Computed values

With r²SCAN+rVV10, we obtain for the lithium strontium vanadium nitride Li₄Sr₃V₂N₆ (C2/m) a ρ of 4.05 g/cm³, a ΔE vs. competing phases of 91 meV atom⁻¹ and an atomization energy per atom of 4.44 eV atom⁻¹.